First-principles data

Task: estimate the PW91 result for ScGaAl6N8 [P1] (remark: doubtful).
Answer: directionally averaged hole effective mass (harmonic mean) 2.104 m₀

Task: estimate the optB88-vdW result for lithium nitride [No. 191].
Answer: directionally averaged hole effective mass (harmonic mean) 1.374 m₀